Computed values

Q: What does DFT (r2SCAN) give for calcium dodecaboride (Fm-3m)?
A: The onset of interband transitions is 0.64 eV, the absorptance averaged over the solar spectrum in the opaque limit is 59 %, the visible light transmittance of a 10 nm film is 40 % and the average imaginary part of the interband relative permittivity (800–2500 nm) is 9.0.

Task: estimate the DFT (r2SCAN) result for HgCd4O5 (C2/m).
Answer: onset of interband transitions 1.48 eV, absorptance averaged over the solar spectrum in the opaque limit 79 %, visible light transmittance of a 10 nm film 68 %, width of the hyperbolic region 0.00 eV and average imaginary part of the interband relative permittivity (800–2500 nm) 0.23